Simulation summary

Cd3Al2GaBi3Te3 (space group #8)
functional: r2SCAN+SOC
remark: doubtful: it includes the strain energy of another functional's geometry
ΔE_mix vs. R3m CdAlBiTe and R3m CdGaBiTe: 1.378 meV/atom